DFT results

Task: estimate the r²SCAN result for hexagonal Hf3Zr3PtSb2 [No. 189].
Answer: average DOS within approximately ±0.2 eV of the Fermi level 0.558 states/eV per atom